First-principles data

ferroelectric o-phase (Pca21) Hf$_{0.5}$Zr$_{0.5}$O$_2$ (001) layer between two grounded Ti-terminated TiN (111) contacts, 8 cation planes thick, ordered alloy, rock-salt TiN strained to fit the film, abrupt single-domain model, polarization counted from cubic fluorite, with 1/2 F added for each outermost cation at its top interface, at the bottom electrode
functional: TASK on r²SCAN+rVV10 geometries
remark: the same calculation in r2SCAN+rVV10 missed its lab check; sensitive to spin; includes any change in the interface's bonding
n-type SBH difference between polarization states (away from minus toward the electrode): 0.56 eV

Zn(acac) adsorbed on Cu(111), acac: acetylacetonate
functional: rev-vdW-DF2
d(Zn_ads–Cu_surf), shortest: 2.46 Å
d(O_ads–Cu_surf), shortest: 2.23 Å
length of the longest C-C bond within the adsorbed species: 1.51 Å
max. Zn-O bond length (adsorbate): 2.11 Å
max. C-O bond length (adsorbate): 1.29 Å

OH-terminated amorphous InGaZnO$_4$ (6.9 OH nm⁻²), inhibitor layer of (dimethylamino)trimethylsilane (bound by SiMe3(NMe2) + H* → SiC3H9* + C2H7N), 1.16 nm² cell
functional: ωB97M-V//r²SCAN+rVV10
remark: r2SCAN+rVV10 missed its lab check on layers' densities and losses; one patch of a glass that a learned potential made; the slab has a lower form
saturation density of molecules, until sites are exhausted or further molecules bind over 0.5 eV more weakly than the first: 3.4 molecules per nm²

GaN (P6$_3$mc), Fe substituting for Ga at the I1 intrinsic stacking fault on (0001), charge 0
functional: r2SCAN
magnetic moment of Fe at the site nearest the fault plane: 3.91 Bohr magnetons
μ(Fe) far from the fault: 3.91 Bohr magnetons

AlMe2Cl adsorbed on bare rutile SnO2(110), coverage 0.78 per nm², intact
functional: r²SCAN+rVV10
remark: not checked against measurements; depends on the slab's thickness; at best metastable, as a reacted form is lower in r2SCAN+rVV10
E$_{ads}$ (vs. ½ [AlMe2Cl]2): -2.25 eV

gaseous AlCl(NH3), name: amminechloroaluminium
functional: ωB97M-V//ωB97X-D3(BJ)
ground-state multiplicity: 1

conversion of adsorbed CH$_2$CH(CH)O and adsorbed oxygen into adsorbed CH$_2$CH(C)O and adsorbed OH on Mo(321)
functional: harmonic transition-state theory on r²SCAN+rVV10//rev-vdW-DF2
remark: the same calculation in rev-vdW-DF2 missed its lab check on barriers
log10 k$_{fwd}$ (s⁻¹ per site, unit coverages) at 200 °C: -1.0
log10 k$_{fwd}$ (s⁻¹ per site, unit coverages) at 300 °C: 1.6
log10 k$_{fwd}$ (s⁻¹ per site, unit coverages) at 400 °C: 3.4
log10 of the reverse rate constant in s⁻¹ at 300 °C, per site at unit coverages: 1.2

alpha-AlF$_3$, La substitutional on Al
functional: DD-RSH-CAM
ZPL position for electron capture by a center of charge +1: 11.70 eV
reorganisation energy λ for electron capture by a centre of charge +1: 3.90 eV
PL peak position for radiative electron capture by the +1 charge state: 7.80 eV
photoluminescence linewidth at room temperature for recombination of a conduction-band electron with the defect in charge state +1: 1.14 eV

Mo5Si3 (I4/mcm), 0.2 at.% excess Mo
functional: RPBE + dilute-defect thermodynamics
remark: the same calculation in r2SCAN missed its lab check on diffusion in compounds; a lower path may exist
effective activation energy for divacancy-mediated diffusion along the c axis at 300 °C (formation + migration): 3.93 eV

ruthenium (0001) bearing a complete H adlayer in the fcc positions, C atom (in CHF2; bonded to H and 2 F, and to Ru of the surface) of reacted CF2 (turned into CHF2 (with H from the slab, on Ru)), coverage 0.99 per nm²
functional: PBEsol ΔSCF on r²SCAN+rVV10 geometries
remark: its lab check passed, but had no case like this; other products may be lower
C 1s XPS peak position on a Fermi-referenced binding-energy scale calibrated with one measured line: 287.18 eV

α-cristobalite SiO2(101) with 4.9 single silanols per nm², etch step (*NH)(*O)2SiF + HF(g) + NH3(g) → (*NH)(*O)SiF2 + *OH + NH3(g) (HF breaking the Si-O back bond, with NH3 as the proton's relay; NH in place of one of the site's O neighbours), 1.63 nm² cell
functional: RPBE//r²SCAN+rVV10
remark: not checked against measurements
reaction energy from separated reactants to separated products: 0.61 eV
ΔE$_r$ for the most favorable site identified (isolated reactants → isolated products): -0.05 eV
reaction energy ΔE$_r$ (free reactants to adsorbed products, desorption excluded): 0.43 eV

RhSi (Pnma), N interstitial, most stable site, N next to 3 Si and 1 Rh, N taken from N2 gas
functional: r2SCAN
remark: not checked against measurements
dissolution energy neglecting zero-point vibrations: 2.06 eV
dissolution energy including zero-point vibrational energy: 2.10 eV

SiMe3Cl adsorbed on TiN(111), with a full layer of NH in the places of the next N, coverage 1.08 per nm², intact
functional: vdW-DF2
remark: not checked against measurements; an idealized termination
adsorption energy E$_{ads}$ (negative = exothermic): -0.44 eV

the aqueous equilibrium [La(H2O)9]³⁺ + H2PO4⁻ ⇌ [La(H2PO4)(H2O)8]²⁺ + H2O, ligand, in any protonation state: phosphate
functional: PBE0-D3(BJ)/SMD//B3LYP-D4 with no outer waters
remark: the same calculation in ωB97M-V/SMD missed its lab check; the method's mean absolute error on like measurements is 8.8 log units
log₁₀ K$_{bind}$ (25 °C): 4.6

cubic BAs (F-43m), Fe substitutional on B
functional: r2SCAN
d$_{NN}$(Fe–As) at q = 0: 2.20 Å
Δr(Fe) from the lattice site, q = 0: 0.07 Å
d$_{NN}$(Fe–As) at q = -1: 2.19 Å
Δr(Fe) from the lattice site, q = -1: 0.04 Å

clean Ir(111) surface, O atom (bonded to Mo, and to Ir of the surface) of intact adsorbed MoOCl4, coverage 0.98 per nm²
functional: PBEsol ΔSCF on r²SCAN+rVV10 geometries
remark: not checked against measurements; partly dissociated, with a bond stretched by over 18%; at best metastable, as a reacted form is lower
O 1s CLS vs. Mo-bonded O in gas-phase MoOCl$_4$ (WF of the adsorbate-free surface added): -3.10 eV

interstitial oxygen in amorphous Ga$_2$O$_3$, at a site where it rests at charge 0 as a peroxide ion, with O bonded to Ga at 1.97 Å, Ga at 1.98 Å, and O bonded to Ga at 1.94 Å, Ga at 1.95 Å, Fermi level at the conduction band minimum, against ½O2
functional: HSE06 (relaxed in HSE06)
remark: a learned potential made the glass; not checked against measurements, and a related check on crystals missed; one site in one model
charged-state formation energy (q = 0): 0.94 eV
charged-state formation energy (q = -1): -0.34 eV
charged-state formation energy (q = -2): -2.23 eV

gaseous Rh(NMe2)2⁺, singlet, cation of: bis(dimethylamido)rhodium
functional: B2GP-PLYP-D3(BJ)//ωB97X-D3(BJ)
remark: a ground state's spin is unsure
singlet–triplet electronic energy gap (E$_T$ − E$_S$): -0.07 eV
electronic energy of the quintet relative to the singlet: 0.11 eV

a-In-Zn-O (cation ratio In:Zn = 1:1), hydroxyl's O at interstitial H (charge +1)
functional: r2SCAN
remark: such values missed their lab check; a learned potential made the glass; some sites aren't minima in HSE06; most sites include a lasting rearrangement of the glass
absolute value of C_Q(¹⁷O), averaged over 15 sites: 4.60 MHz
¹⁷O NMR quadrupolar coupling magnitude abs(C_Q), lowest of 15 sites: 2.02 MHz
maximum magnitude of the ¹⁷O quadrupolar coupling constant C_Q over 15 sites: 6.91 MHz
1σ variation over 15 sites in the unsigned ¹⁷O NMR quadrupolar coupling C_Q: 1.43 MHz
absolute value of C_Q(¹⁷O), averaged over the 5 sites with 2 In + 1 Zn coordination: 4.29 MHz
size of the quadrupole coupling C_Q of ¹⁷O (mean over the 4 sites where it's bonded to 3 In): 4.81 MHz

pristine (0001) facet of α-phase Al$_2$O$_3$, surface Al atom (bonded to 3 O, and to C of the adsorbate; 0.3 Å above the adsorbate-free surface's top heavy atom) beside reacted CF2 (split into CF (on Al and O) and F (on Al)), coverage 0.73 per nm²
functional: r²SCAN+rVV10
remark: other products may be lower
shortest Al–O bond: 1.71 Å
longest Al–O bond: 1.74 Å
Al–C(ads) bond length: 2.19 Å

SiC (F-43m), shear displacement of 1/2[1-10] across the (111) slip plane, in the glide set
functional: r2SCAN
remark: not checked against measurements
γ$_{usf}$, relaxed parallel as well as perpendicular to the slip plane: 3069 mJ/m²
u$_{max}$/u$_{slip}$ on the γ-line, relaxed both normal to the plane and sideways: 0.25

extra Cu atom in OSG (SiCOH) with a methyl group on every Si, charge -1, mean over cells' lowest sites
functional: r2SCAN
remark: the glass is a bond-switching model
atoms-in-molecules (AIM) charge on Cu: 0.18 e
net magnetic moment (spin): 0 Bohr magnetons

one Li atom on free-standing pristine monolayer 1T-ZrS2
functional: rev-vdW-DF2 on r²SCAN+rVV10 geometries
remark: the same calculation in r2SCAN+rVV10 missed its lab check
adsorption energy at the most stable site, relative to the isolated atom (positive = bound): 3.03 eV

free-standing (011) slab of polar orthorhombic (Pca21) HfO$_2$ with 8 cation layers, polar axis c, with 3 H2O taken up on each face and 1 × (H⁺ taken off on the positive face and H⁺ added on the negative face) per 37 Å² cell
functional: r²SCAN+rVV10
remark: not checked against measurements; some molecules are loosely bound and turn easily; sensitive to the arrangement of H; the k-mesh can miss a band edge
EA (bulk band edge, positive polar face): 1.54 eV
electron affinity from the bulk CBM at the negative polar surface: 1.62 eV

bare Ge(001) slab with the (2×1) reconstruction, band of the wag of SiH2 bonded to Ge and Si (mixed with the twist of SiH2 bonded to Ge and Si; one mode per cell) at the reacting site after the step Si2H6(g) → Si2H5* + H* (at neighbouring atoms of two dimers in one row (bare Ge and bare Ge)), 2.6 nm² cell
functional: rev-vdW-DF2
remark: not checked against measurements; the product may have lower forms
absolute IR intensity A per cell (E-field perpendicular to the surface): 15 km/mol

gas-phase conversion of TaCl$_5$ to Ta(SiCl$_3$)Cl$_4$ via silylation by Si$_2$Cl$_6$ with release of SiCl$_4$
functional: PW6B95-D3(BJ)//ωB97X-D3(BJ)
remark: not checked against measurements; a far lower saddle may exist
enthalpy of activation at 298 K (singlet pathway, from separated reactants): 150.5 kJ/mol

CaF2-type NiSi$_2$, Al substitutional on Si
functional: PBEsol
remark: not checked against measurements
principal value of the isotropic elastic dipole tensor, P (positive = expansive): 0.4 eV

individual W ad-atom on W(110) whose topmost layer has one in four atoms replaced by Mg
functional: transition-state theory on r²SCAN+rVV10
remark: not checked against measurements; the added element's arrangement is assumed
per-path rate constant for hopping in the lowest-barrier direction at 25 °C: 2.4e-34 s⁻¹
per-path rate constant for hopping in the lowest-barrier direction at 100 °C: 5.1e-25 s⁻¹
per-path rate constant for hopping in the lowest-barrier direction at 250 °C: 2.2e-14 s⁻¹
per-path rate constant for hopping in the lowest-barrier direction at 400 °C: 1.7e-08 s⁻¹

Si, Ta interstitial, net spin 1 μB at charge 0 and 0 μB at charge -1
functional: HISS
remark: this method missed its lab check
trap level E$_t$ − E$_v$ (0/-): 1.27 eV
trap depth E$_c$ − E$_t$ (0/-): 0.15 eV
experimental value: Si (Fd-3m): defect level below the conduction band = 0.22 eV (for Ta, acceptor, probably interstitial)

Mo monomer at a close-packed step on Rh(100)
functional: transition-state theory on r²SCAN+rVV10 with PBEsol's prefactor
remark: this method missed its lab check on barriers; the program warned about an electronic state; the slab's magnetism may be an artefact
rate constant k(25 °C) per path for terrace hops: 1.1e-10 s⁻¹
rate constant k(100 °C) per path for terrace hops: 3.6e-06 s⁻¹
rate constant k(250 °C) per path for terrace hops: 0.48 s⁻¹
rate constant k(400 °C) per path for terrace hops: 330 s⁻¹

amorphous TiO2 with 4.1 OH per nm², reaction [C4H11O3P]* + Ru(tmm)(CO)3 → [C4H11O3P]Ru(tmm)(CO)2* + CO (Ru(tmm)(CO)3 = tricarbonyl(trimethylenemethane)ruthenium) at a full inhibitor layer of butylphosphonic acid (bound by BuPO3H2 + OH* → PC4H10O3* + H2O; 3.4 per nm²), 1.46 nm² cell, gas at 10 Pa
functional: transition-state theory on optB88-vdW//r²SCAN+rVV10
remark: not checked against measurements; an unconfirmed saddle; one patch of a glass that a learned potential made; with estimated vibrations
Arrhenius activation energy referenced to the adsorbed state at 250 °C: 1.63 eV
log k (base 10, k in s⁻¹) for the surface reaction from the adsorbed state at 250 °C: -3.0
log10(k_−1/s⁻¹) for the reverse step at 250 °C: 9.8
log10 of the probability of reaction per gas-surface collision at 250 °C: -12.5

MnP-type PdSn, r2SCAN structure, axes b < a < c
functional: r²SCAN + Boltzmann transport with a constant mean free path
remark: not checked against measurements
three-axis average of the transverse orbital MR at a field-mean free path product of 100 T nm: 1.6 %
three-axis average of the transverse orbital MR at a field-mean free path product of 1000 T nm: 34 %
longitudinal orbital magnetoresistance Δρ/ρ at Bℓ = 100 T nm, averaged over three axes: 0.53 %
longitudinal orbital magnetoresistance Δρ/ρ at Bℓ = 1000 T nm, averaged over three axes: 11 %